Calculations on TiCrAs2 (#164) with r2SCAN (remark: metallic, and in good metals electrons carry most of the heat) yield a bulk modulus divided by modulus of rigidity of 1.51, a compressional wave velocity of 5.75 km s⁻¹, a shear sound velocity of 3.41 km s⁻¹, a Debye-averaged speed of sound of 3.77 km s⁻¹, a Debye temperature of 436 K and a glass limit of κ_lat of 1.1 W/(m K).
With r2SCAN, we obtain for CrPt9Al2 (#123) (remark: metallic, and in good metals electrons carry most of the heat) a bulk modulus divided by modulus of rigidity of 2.63, a compressional wave velocity of 4.58 km s⁻¹, a shear sound velocity of 2.30 km s⁻¹, a Debye-averaged speed of sound of 2.58 km s⁻¹, a Debye temperature of 313 K and a glass limit of κ_lat of 0.85 W/(m K).
Calculations on MnNi2PtN (P4/mmm) with r2SCAN (remark: metallic, and in good metals electrons carry most of the heat) yield a bulk modulus divided by modulus of rigidity of 2.36, a compressional wave velocity of 5.39 km s⁻¹, a shear sound velocity of 2.80 km s⁻¹, a Debye-averaged speed of sound of 3.14 km s⁻¹, a Debye temperature of 417 K and a glass limit of κ_lat of 1.2 W/(m K).
With r2SCAN, we obtain for Pt2InSn (#187) (remark: metallic, and in good metals electrons carry most of the heat) a bulk modulus divided by modulus of rigidity of 3.37, a compressional wave velocity of 3.90 km s⁻¹, a shear sound velocity of 1.80 km s⁻¹, a Debye-averaged speed of sound of 2.02 km s⁻¹, a Debye temperature of 221 K and a glass limit of κ_lat of 0.56 W/(m K).
Calculations on ordered SnTe0.25S0.75 (#6) with r2SCAN+rVV10 yield a bulk modulus divided by modulus of rigidity of 1.51, a compressional wave velocity of 3.27 km s⁻¹, a shear sound velocity of 1.94 km s⁻¹, a Debye-averaged speed of sound of 2.15 km s⁻¹, a Debye temperature of 214 K and a glass limit of κ_lat of 0.44 W/(m K).
Calculations on Y4GaTe2Se (#10) with r2SCAN+rVV10 (remark: metallic, and in good metals electrons carry most of the heat) yield a bulk modulus divided by modulus of rigidity of 1.65, a compressional wave velocity of 4.53 km s⁻¹, a shear sound velocity of 2.62 km s⁻¹, a Debye-averaged speed of sound of 2.91 km s⁻¹, a Debye temperature of 289 K and a glass limit of κ_lat of 0.60 W/(m K).
Calculations on beta-LuAlB4 with r2SCAN (remark: metallic, and in good metals electrons carry most of the heat) yield a bulk modulus divided by modulus of rigidity of 1.17, a compressional wave velocity of 7.61 km s⁻¹, a shear sound velocity of 4.81 km s⁻¹, a Debye-averaged speed of sound of 5.30 km s⁻¹, a Debye temperature of 738 K and a glass limit of κ_lat of 2.1 W/(m K).
With r2SCAN+rVV10, we obtain for Zr(HPO4)2·H2O (#14) a bulk modulus divided by modulus of rigidity of 0.91, a compressional wave velocity of 4.49 km s⁻¹, a shear sound velocity of 2.99 km s⁻¹, a Debye-averaged speed of sound of 3.27 km s⁻¹, a Debye temperature of 442 K and a glass limit of κ_lat of 1.2 W/(m K).
With r2SCAN+rVV10, we obtain for ordered Hg0.5Zn0.5Te (#8) a bulk modulus divided by modulus of rigidity of 2.59, a compressional wave velocity of 3.22 km s⁻¹, a shear sound velocity of 1.63 km s⁻¹, a Debye-averaged speed of sound of 1.82 km s⁻¹, a Debye temperature of 172 K and a glass limit of κ_lat of 0.36 W/(m K).
Calculations on TiNb2O6 (C2) with r2SCAN+U (remark: metallic, and in good metals electrons carry most of the heat) yield a bulk modulus divided by modulus of rigidity of 2.47, a compressional wave velocity of 7.68 km s⁻¹, a shear sound velocity of 3.94 km s⁻¹, a Debye-averaged speed of sound of 4.41 km s⁻¹, a Debye temperature of 586 K and a glass limit of κ_lat of 1.7 W/(m K).
Calculations on C6H8Cl2N4S2 (#14) with r2SCAN+rVV10 yield a bulk modulus divided by modulus of rigidity of 2.18, a compressional wave velocity of 4.00 km s⁻¹, a shear sound velocity of 2.13 km s⁻¹, a Debye-averaged speed of sound of 2.38 km s⁻¹, a Debye temperature of 315 K and a glass limit of κ_lat of 0.91 W/(m K).
With r2SCAN+rVV10, we obtain for gallium bromide (#14) a bulk modulus divided by modulus of rigidity of 1.51, a compressional wave velocity of 2.13 km s⁻¹, a shear sound velocity of 1.26 km s⁻¹, a Debye-averaged speed of sound of 1.40 km s⁻¹, a Debye temperature of 132 K and a glass limit of κ_lat of 0.26 W/(m K).
Calculations on 4H-stannic sulfide with r2SCAN+rVV10 yield a bulk modulus divided by modulus of rigidity of 1.55, a compressional wave velocity of 3.89 km s⁻¹, a shear sound velocity of 2.29 km s⁻¹, a Debye-averaged speed of sound of 2.54 km s⁻¹, a Debye temperature of 266 K and a glass limit of κ_lat of 0.58 W/(m K).
With r2SCAN+rVV10, we obtain for C27H34N6RuSi3 (#146) a bulk modulus divided by modulus of rigidity of 2.45, a compressional wave velocity of 3.13 km s⁻¹, a shear sound velocity of 1.61 km s⁻¹, a Debye-averaged speed of sound of 1.81 km s⁻¹, a Debye temperature of 248 K and a glass limit of κ_lat of 0.76 W/(m K).
With r2SCAN, we obtain for Ir2Cu3Zn3 (#47) (remark: metallic, and in good metals electrons carry most of the heat) a bulk modulus divided by modulus of rigidity of 3.50, a compressional wave velocity of 4.59 km s⁻¹, a shear sound velocity of 2.09 km s⁻¹, a Debye-averaged speed of sound of 2.35 km s⁻¹, a Debye temperature of 299 K and a glass limit of κ_lat of 0.89 W/(m K).
Calculations on SrZn2Al4 (Cmmm) with r2SCAN (remark: metallic, and in good metals electrons carry most of the heat) yield a bulk modulus divided by modulus of rigidity of 2.13, a compressional wave velocity of 5.17 km s⁻¹, a shear sound velocity of 2.78 km s⁻¹, a Debye-averaged speed of sound of 3.10 km s⁻¹, a Debye temperature of 345 K and a glass limit of κ_lat of 0.83 W/(m K).
With r2SCAN, we obtain for Ru5AlSi4 (#123) (remark: metallic, and in good metals electrons carry most of the heat) a bulk modulus divided by modulus of rigidity of 2.46, a compressional wave velocity of 6.92 km s⁻¹, a shear sound velocity of 3.55 km s⁻¹, a Debye-averaged speed of sound of 3.98 km s⁻¹, a Debye temperature of 511 K and a glass limit of κ_lat of 1.4 W/(m K).
With r2SCAN, we obtain for Fe2Rh5Pt (#139) (remark: metallic, and in good metals electrons carry most of the heat) a bulk modulus divided by modulus of rigidity of 1.96, a compressional wave velocity of 5.78 km s⁻¹, a shear sound velocity of 3.18 km s⁻¹, a Debye-averaged speed of sound of 3.55 km s⁻¹, a Debye temperature of 442 K and a glass limit of κ_lat of 1.2 W/(m K).
Calculations on AuZn4 (#87) with r2SCAN (remark: metallic, and in good metals electrons carry most of the heat) yield a bulk modulus divided by modulus of rigidity of 5.31, a compressional wave velocity of 3.64 km s⁻¹, a shear sound velocity of 1.41 km s⁻¹, a Debye-averaged speed of sound of 1.60 km s⁻¹, a Debye temperature of 195 K and a glass limit of κ_lat of 0.60 W/(m K).
Calculations on FeRu3 (#59) with r2SCAN (remark: metallic, and in good metals electrons carry most of the heat) yield a bulk modulus divided by modulus of rigidity of 1.91, a compressional wave velocity of 6.34 km s⁻¹, a shear sound velocity of 3.52 km s⁻¹, a Debye-averaged speed of sound of 3.92 km s⁻¹, a Debye temperature of 495 K and a glass limit of κ_lat of 1.3 W/(m K).
With r2SCAN, we obtain for Zr2NiZn6 (#164) (remark: metallic, and in good metals electrons carry most of the heat) a bulk modulus divided by modulus of rigidity of 2.70, a compressional wave velocity of 4.84 km s⁻¹, a shear sound velocity of 2.41 km s⁻¹, a Debye-averaged speed of sound of 2.70 km s⁻¹, a Debye temperature of 324 K and a glass limit of κ_lat of 0.87 W/(m K).
Calculations on Mg5Rh6Ga (#71) with r2SCAN (remark: metallic, and in good metals electrons carry most of the heat) yield a bulk modulus divided by modulus of rigidity of 1.92, a compressional wave velocity of 5.52 km s⁻¹, a shear sound velocity of 3.06 km s⁻¹, a Debye-averaged speed of sound of 3.41 km s⁻¹, a Debye temperature of 416 K and a glass limit of κ_lat of 1.1 W/(m K).
With r2SCAN, we obtain for GeV4Te4S4 (#216) a bulk modulus divided by modulus of rigidity of 1.42, a compressional wave velocity of 4.02 km s⁻¹, a shear sound velocity of 2.42 km s⁻¹, a Debye-averaged speed of sound of 2.68 km s⁻¹, a Debye temperature of 276 K and a glass limit of κ_lat of 0.59 W/(m K).
Calculations on PdAu2In6 (#71) with r2SCAN (remark: metallic, and in good metals electrons carry most of the heat) yield a bulk modulus divided by modulus of rigidity of 2.98, a compressional wave velocity of 3.43 km s⁻¹, a shear sound velocity of 1.65 km s⁻¹, a Debye-averaged speed of sound of 1.86 km s⁻¹, a Debye temperature of 195 K and a glass limit of κ_lat of 0.46 W/(m K).